Calculations on AgCl$_3$Co$_2$Se [P222$_1$, no. 17] with r2SCAN meta-GGA yield a volumetric mass density of 3.79 g/cm^3.

Calculations on AlNaS$_2$ [I$\bar{4}$2d, no. 122] with r2SCAN meta-GGA yield a volumetric mass density of 2.11 g/cm^3, an energy relative to competing phases of -56 meV atom⁻¹ and a crystal binding energy relative to isolated atoms of 4.07 eV/atom.

Calculations on FeIrMn$_2$ [P4/mmm, no. 123] with r2SCAN meta-GGA yield a volumetric mass density of 11.22 g/cm^3, an energy relative to competing phases of 52 meV atom⁻¹, a crystal binding energy relative to isolated atoms of 4.82 eV/atom and a DOS(E$_F$) of 0.67 per eV per atom.

With r2SCAN meta-GGA, we obtain for CaNiPb [Pnma, no. 62] a volumetric mass density of 7.75 g/cm^3, an energy relative to competing phases of 96 meV atom⁻¹, a crystal binding energy relative to isolated atoms of 3.53 eV/atom and a DOS(E$_F$) of 0.56 per eV per atom.

With r2SCAN meta-GGA, we obtain for Fe$_2$ScSi$_2$ [Pbcm, no. 57] (without spin polarization) a volumetric mass density of 5.55 g/cm^3, a crystal binding energy relative to isolated atoms of 4.97 eV/atom and a DOS(E$_F$) of 1.229 per eV per atom.

Calculations on CuFeS$_2$ [Pna2$_1$, no. 33] with r2SCAN meta-GGA yield a volumetric mass density of 4.22 g/cm^3, an energy relative to competing phases of 6 meV atom⁻¹ and a crystal binding energy relative to isolated atoms of 4.15 eV/atom. Experimentally, CuFeS2 (I-42d) has a density of 4.2 g/cm³.

Calculations on Ca$_2$NiO$_6$Os [P2$_1$/c, no. 14] with r2SCAN meta-GGA yield a volumetric mass density of 6.27 g/cm^3, an energy relative to competing phases of -32 meV atom⁻¹, a crystal binding energy relative to isolated atoms of 5.49 eV/atom and a DOS(E$_F$) of 0.20 per eV per atom.

Calculations on Ag$_2$BaF$_4$ [P4/mmm, no. 123] with r2SCAN meta-GGA yield a volumetric mass density of 5.28 g/cm^3, an energy relative to competing phases of 70 meV atom⁻¹ and a crystal binding energy relative to isolated atoms of 3.99 eV/atom.

Calculations on Li4As2O7 [C2] with DFT (PBE) yield a volumetric mass density of 2.76 g/cm^3 and a crystal binding energy relative to isolated atoms of 4.40 eV/atom.

With DFT (PBE), we obtain for PrPt$_5$ [P6/mmm, no. 191] a volumetric mass density of 16.34 g/cm^3, an energy relative to competing phases of -61 meV atom⁻¹ and a DOS(E$_F$) of 0.73 per eV per atom.

Calculations on B$_2$CCu$_2$S$_2$ [I4/m, no. 87] (without spin polarization) with DFT (PBE) yield a volumetric mass density of 3.47 g/cm^3 and a crystal binding energy relative to isolated atoms of 4.84 eV/atom.

With r2SCAN meta-GGA, we obtain for Be$_2$PtZr [Cmcm, no. 63] (without spin polarization) a volumetric mass density of 9.21 g/cm^3, a crystal binding energy relative to isolated atoms of 5.37 eV/atom and a DOS(E$_F$) of 0.64 per eV per atom.

Calculations on B$_2$O$_6$RbTa [R$\bar{3}$m, no. 166] with r2SCAN meta-GGA yield a volumetric mass density of 4.85 g/cm^3, an energy relative to competing phases of 11 meV atom⁻¹ and a crystal binding energy relative to isolated atoms of 6.58 eV/atom.

Calculations on AuLuSi [P6$_3$mc, no. 186] (without spin polarization) with r2SCAN meta-GGA yield a volumetric mass density of 11.55 g/cm^3, a crystal binding energy relative to isolated atoms of 4.96 eV/atom and a DOS(E$_F$) of 0.17 per eV per atom.

Calculations on TaO2F [Pmma] with r²SCAN+rVV10 yield a volumetric mass density of 6.48 g/cm^3 and a crystal binding energy relative to isolated atoms of 6.99 eV/atom.

With r²SCAN+rVV10, we obtain for Br$_5$Kr$_2$Nb [P$\bar{1}$, no. 2] (without spin polarization) a volumetric mass density of 4.06 g/cm^3 and a crystal binding energy relative to isolated atoms of 2.55 eV/atom.